Calculated properties

crystal & symmetry & system & functional & plasma frequency of the conduction electrons [eV] \\
\hline
half-Heusler MgAuSn & F-43m & wavelength: 633, thickness: 10 & PBEsol, from the optical spectrum & 6.63 \\